Simulation summary

formula  case  functional  remark  result
T-phase (P42/nmc) HfO2 (001) film with 6 layers of metal ions and vacuum on both sides  top and bottom surfaces each with 1 HCl added per 25 Å², Miller indices of the 3.6 × 3.6 × 5.2 Å cell  r2SCAN+rVV10  not checked against measurements; the film left that phase as it relaxed, and what it became depends on the search; sensitive to the arrangement of H; the k-mesh can miss a band edge  ionisation energy (mean of both faces) 7.76 eV; E_vac − E_CBM averaged over both faces 3.61 eV
T-phase (P42/nmc) ZrO2 (101) film with 6 layers of metal ions and vacuum on both sides  indexed on a 3.6 × 3.6 × 5.2 Å cell, bare, doped with 1 Y for Zr and 1 interstitial H per 45 Å² cell, dopants in the middle layers  one-shot HSE06 on r2SCAN+rVV10 orbitals and geometries  not checked against measurements; the doped film is only metastable; the k-mesh can miss a band edge  ionisation potential referenced to the higher of the two faces' vacuum levels 7.91 eV; ionization energy of the surface with the lower vacuum level 7.59 eV; χ (face with higher E_vac) 2.59 eV; EA (lower-vacuum-level face) 2.26 eV; calculated bandgap energy (counting any surface states) 5.3 eV
freestanding (100)-oriented antipolar Pbca Hf0.5Zr0.5O2 thin film with a thickness of 6 cation layers  orientation referred to a 10.0 Å × 5.2 Å × 5.1 Å cell, cation planes alternately Hf and Zr, peroxide formed by adding 1 O per 27 Å² to each face  one-shot HSE06 on r2SCAN+rVV10 orbitals and geometries  this method missed its lab check; the k-mesh can miss a band edge  ionization energy from the bulk VBM averaged over both surfaces 8.59 eV
unsupported (10-10) nanosheet of 6 cation layers taken from the wurtzite polymorph of GaN (P6_3mc)  2×1 lateral cell (33 Å²), no adsorbates, 1 substitutional Y at Ga sites, dopants in the subsurface cation layer  one-shot HSE06 on r2SCAN+rVV10 orbitals and geometries  not checked against measurements; the k-mesh can miss a band edge  IE (dopant-side face) 5.96 eV; ionization energy (IE) on the side opposite the dopants 6.52 eV; E_vac − E_CBM at the surface near the dopants 3.28 eV; electron affinity of the far surface 3.83 eV; calculated bandgap energy (counting any surface states) 2.7 eV